compound  system  functional  remark  result
amorphous InGaZnO4 capped with amorphous Al2O3  Al atom (bonded to 3 O at 1.74 to 1.80 Å and 1 N at 1.78 Å; bonded to the added N; 0.5 Å into the amorphous Al2O3 from the interface) at an O vacancy with added N (charge -1; 0.1 Å into the amorphous InGaZnO4 from the interface) in a stack  r2SCAN ΔSCF on HSE06 geometries  atoms' shifts narrowly missed their lab check; one small model of the interface; includes a wider rearrangement of the stack; the frozen core made Al's shifts 12% off in test molecules  Al 2p BE shift vs. the same atom without the defect -0.71 eV
V_O near the a-Al2O3/a-In3GaZn2O8 interface  site with 2 Ga and 1 Zn neighbors in amorphous In3GaZn2O8, 2.3 Å away from interface 1  r2SCAN  one site in one model; shallow levels aren't counted; includes a wider rearrangement of the stack; a lower structure may be missing  charge state stable throughout the band gap of amorphous In3GaZn2O8 2 e